DFT results

Pa3AsN4 in R-3m by r2SCAN -> elastic shear modulus 86 GPa, E-modulus 220 GPa
Bi8PdO8Br12 in C2/m by r2SCAN+rVV10 -> elastic shear modulus 23 GPa, E-modulus 58 GPa
CaV3Sb4 in Fmmm by PBEsol -> elastic shear modulus 57 GPa, E-modulus 139 GPa
monoclinic Ni12Zn9Sn2Ge in Cm, monoclinic by r2SCAN -> elastic shear modulus 46 GPa, E-modulus 127 GPa
D0a MoNi3 by r2SCAN -> elastic shear modulus 98 GPa, E-modulus 262 GPa
Mo6Se7 in P1 by r2SCAN -> elastic shear modulus 18 GPa, E-modulus 45 GPa
MnFe2Co in I4/mmm by r2SCAN -> elastic shear modulus 85 GPa, E-modulus 216 GPa
hexagonal Sc3HfZrCN4 in P6_3mc, hexagonal by r2SCAN -> elastic shear modulus 149 GPa, E-modulus 365 GPa